Compound	Symmetry	System	Theory	Volume per atom [A^3/atom]
InAu<sub>2</sub>PdCo	No. 156	-1% uniaxial strain along [0001]	r²SCAN	18